DFT results

clean W(110) surface, reaction [C2H3O2]* + Ru(tmm)(CO)3 → [C2H3O2]Ru(tmm)(CO)2* + CO (Ru(tmm)(CO)3 = tricarbonyl(trimethylenemethane)ruthenium) at a full inhibitor layer of acetic acid (bound by AcOH → C2H3O2* + ½ H2; 7.4 per nm²), less one molecule per cell,, 1.48 nm² supercell; optB88-vdW//r²SCAN+rVV10 (remark: not checked against measurements); reaction energy (from the separated reactants to the adsorbed products): 1.24 eV; reaction energy (from the separated reactants to the separated products): 1.42 eV
SiHCl3* dissociation to SiHCl2* + Cl* at the (0001) surface of ruthenium; r²SCAN+rVV10//rev-vdW-DF2 (remark: not checked against measurements); reaction energy (each species adsorbed separately): -2.99 eV
amorphous SiO2 with 4.1 OH per nm², reaction O-[C3H9Si]* + Si2Cl6 → O-Si(SiCl3)Cl2* + [C3H9Si]Cl at a full inhibitor layer of (dimethylamino)trimethylsilane (bound by SiMe3(NMe2) + H* → SiC3H9* + C2H7N; 2.8 per nm²), 1.45 nm² cell; optB88-vdW//r²SCAN+rVV10 (remark: not checked against measurements; one patch of a glass that a learned potential made; the slab has a lower form); reaction energy (from the separated reactants to the adsorbed products): -0.40 eV; reaction energy (from the separated reactants to the separated products): 0.05 eV
Si2H6(ads) → 2 SiH3(ads) on Mo(111); optB88-vdW//rev-vdW-DF2 (remark: not checked against measurements); reaction energy (each species adsorbed separately): -2.99 eV
the reaction H2* + I* → HI* + H* on Si-terminated hexagonal MoSi2(10-11); optB88-vdW//rev-vdW-DF2 (remark: not checked against measurements; the surface itself rearranges); reaction energy (each species adsorbed separately): 0.86 eV
disordered RuO2 layer on Ru(0001), with 3.8 OH per nm² (a model of ruthenium's native oxide), reaction HfCl4 → HfCl3* + Cl* at a full inhibitor layer of bis(dimethylamino)dimethylsilane (bound by SiMe2(NMe2)2 + H* → SiC4H12N* + C2H7N; 1.9 per nm²), 1.57 nm² cell; rev-vdW-DF2//r²SCAN+rVV10 (remark: not checked against measurements; its electronic state is in doubt; one patch of a glass that a learned potential made); reaction energy (from the separated reactants to the adsorbed products): -1.39 eV
Ir(211) surface reaction cyclo[CH2CH2CH2CHCH2CH2CHCH]* → 1,5-cyclooctadiene* + H*, cod: 1,5-cyclooctadiene; rev-vdW-DF2 (remark: not checked against measurements); reaction energy (each species adsorbed separately): -0.74 eV
dimerized Si(100)-(2×1) surface saturated with one H atom per dimer atom, reaction Si-H* + HfCp(NMe2)3 → Si-Hf(C5H5)(NMe2)2* + HNMe2 (HfCp(NMe2)3 = (cyclopentadienyl)tris(dimethylamido)hafnium), 1.18 nm² supercell; optB88-vdW//r²SCAN+rVV10 (remark: not checked against measurements); reaction energy (from the separated reactants to the adsorbed products): -0.62 eV; reaction energy (from the separated reactants to the separated products): -0.21 eV; desorption energy of the gaseous product: 0.41 eV
the reaction PO* → O* + P* on Si-terminated C54-TiSi2(111); rev-vdW-DF2 (remark: not checked against measurements); reaction energy (each species adsorbed separately): -0.96 eV
hydroxylated monoclinic ZrO2(-111) with 4.5 bridging OH nm⁻², reaction Hf(NMe2)4 → Hf(NMe2)3* + NMe2* (Hf(NMe2)4 = tetrakis(dimethylamido)hafnium), 1.33 nm² supercell; rev-vdW-DF2//r²SCAN+rVV10 (remark: not checked against measurements); reaction energy (from the separated reactants to the adsorbed products): -1.99 eV
bare Cu(111), reaction Hf(NMe2)4 → C8H23HfN4* + H* (by C-H scission; Hf(NMe2)4 = tetrakis(dimethylamido)hafnium) at a full inhibitor layer of 1,3-dimethylimidazol-2-ylidene (bound by IMe → C5H7N2* + ½ H2; 3.4 per nm²), 1.48 nm² cell; rev-vdW-DF2//r²SCAN+rVV10 (remark: not checked against measurements; a product has no bond to the surface, and might desorb; the inhibitors move aside, over an unknown barrier); reaction energy (from the separated reactants to the adsorbed products): 0.62 eV